DFT results

| Formula | Symmetry | System | Theory | Total magnetization of the cell [Bohr magnetons] | Maximum local spin moment [Bohr magnetons] |
|---|---|---|---|---|---|
| cuprite Cu<sub>2</sub>O | - | neutral O interstitial (O<sub>i</sub>), supercell of 24 atoms | LDA+U | 2.059 | 0.444 |
| V<sub>2</sub>Mn<sub>2</sub>O<sub>7</sub> | C2/m | neutral Mn interstitial (Mn<sub>i</sub>), supercell of 33 atoms | LDA+U | 37 | 4.464 |